Computed values

| Formula | Space group | Method | Result |
|---|---|---|---|
| HfNi2Al5 | I4/mmm | r²SCAN | unscreened plasma energy of free electrons 4.30 eV; least unscreened plasma energy over polarisations 2.93 eV; lowest plasmon 17.35 eV; sunlight absorbed by an opaque piece 44 %; daylight through a 10 nm film 23 %; width of hyperbolic range 0.00 eV |
| cattierite (cobalt disulfide) | - | r²SCAN | unscreened plasma energy of free electrons 2.52 eV; sunlight absorbed by an opaque piece 61 %; daylight through a 10 nm film 39 %; mean interband ε2 from 800 to 2500 nm 12 |